Simulation summary

Crystal & Symmetry & Functional & Result & measured \\
\hline
Sr$_{2}$RhVO$_{6}$ & I4/m & r2SCAN+U & electronic dielectric constant 10.63; lowest optic-mode frequency ω$_{opt}$,min 5 cm^-1; frequency of the highest optical mode at the Γ point (LO–TO splitting included) 777 cm^-1; largest principal refractive index 3.27; largest principal Born effective charge of V 11.22 e & - \\
Li$_{2}$AlBTe$_{4}$ & Pc & B3LYP & electronic dielectric constant 5.93; minimum optical phonon frequency at q = 0 49 cm^-1; frequency of the highest optical mode at the Γ point (LO–TO splitting included) 511 cm^-1 & - \\
Li$_{2}$HfWN$_{4}$ & Pc & r2SCAN meta-GGA & electronic dielectric constant 6.25; minimum optical phonon frequency at q = 0 94 cm^-1; frequency of the highest optical mode at the Γ point (LO–TO splitting included) 921 cm^-1; mean polar phonon frequency 357 cm^-1 & - \\
La2CuSbSe5 & Pnma & r2SCAN meta-GGA & electronic dielectric constant 12.89 & - \\
Cs12Li5AuTa6O24 & Cm & r2SCANh & electronic dielectric constant 2.81; minimum optical phonon frequency at q = 0 -39 cm^-1; frequency of the highest optical mode at the Γ point (LO–TO splitting included) 897 cm^-1 & - \\
keatite silica & - & r2SCAN meta-GGA & electronic dielectric constant 2.27; minimum optical phonon frequency at q = 0 14 cm^-1; frequency of the highest optical mode at the Γ point (LO–TO splitting included) 1285 cm^-1 & SiO2 (amorphous): electronic permittivity 2.13 (293 K, square of refractive index) \\
Na$_{3}$CaFe$_{2}$(PO$_{4}$)$_{3}$ & C2/c & HSE06, on the structure from r2SCAN+U & electronic dielectric constant 2.74 & - \\
strontium phosphide (Sr$_{3}$P$_{2}$) & I$\bar{4}$2d & r2SCAN meta-GGA & electronic dielectric constant 8.11 & - \\
NaBiNb$_{4}$O$_{4}$F$_{16}$ & C2 & r2SCANh & electronic dielectric constant 2.61; minimum optical phonon frequency at q = 0 34 cm^-1; frequency of the highest optical mode at the Γ point (LO–TO splitting included) 1009 cm^-1 & - \\
TiSnF$_{6}$ & P1 & r2SCAN meta-GGA & electronic dielectric constant 2.92; minimum optical phonon frequency at q = 0 36 cm^-1; frequency of the highest optical mode at the Γ point (LO–TO splitting included) 721 cm^-1; mean polar phonon frequency 67 cm^-1 & - \\
Tl$_{2}$Ga$_{4}$Te$_{9}$ & P4/m & r2SCAN meta-GGA & electronic dielectric constant 12.12; minimum optical phonon frequency at q = 0 19 cm^-1; frequency of the highest optical mode at the Γ point (LO–TO splitting included) 229 cm^-1 & - \\
LiAlO2 & Ia-3d & r2SCAN meta-GGA & electronic dielectric constant 2.35; lowest optic-mode frequency ω$_{opt}$,min 116 cm^-1; frequency of the highest optical mode at the Γ point (LO–TO splitting included) 952 cm^-1; inverse effective dielectric constant (1/ε$_{∞}$ − 1/ε_0) 0.211 & - \\
double perovskite strontium aluminum tantalate & Fm$\bar{3}$m & PBE0 & electronic dielectric constant 3.84; minimum optical phonon frequency at q = 0 43 cm^-1; frequency of the highest optical mode at the Γ point (LO–TO splitting included) 880 cm^-1 & - \\
Mg3CdTe8 & R-3 & HSEsol & electronic dielectric constant 9.30; minimum optical phonon frequency at q = 0 46 cm^-1; frequency of the highest optical mode at the Γ point (LO–TO splitting included) 256 cm^-1 & - \\
CuAl$_{4}$O$_{8}$H$_{3}$ & P$\bar{6}$m2 & r2SCAN meta-GGA & electronic dielectric constant 3.56; minimum optical phonon frequency at q = 0 45 cm^-1; frequency of the highest optical mode at the Γ point (LO–TO splitting included) 1986 cm^-1; mean polar phonon frequency 119 cm^-1 & - \\
RbLuF4 & P21/c & r2SCAN meta-GGA & electronic dielectric constant 2.17; minimum optical phonon frequency at q = 0 36 cm^-1; frequency of the highest optical mode at the Γ point (LO–TO splitting included) 523 cm^-1 & - \\